Calculated properties

Compound, Space group, Method, Electron effective mass m* [m_0]
orthorhombic GeS, Pnma, r2SCAN, 0.32